Calculated properties

Crystal & Symmetry & Case & Functional & E$_{vac}$ − E$_{VBM}$ (semilocal DFT) [eV] & Electron affinity (semilocal DFT) [eV] \\
\hline
magnesium beryllium nitride (MgBe$_{2}$N$_{2}$) & #164 & (11-20) surface, atoms: as cut & r2SCAN+rVV10 & 5.34 & 0.58 \\
AgNbO3 & R-3 & (0001) surface, against: water & r2SCAN+rVV10 & 5.47 & 2.81 \\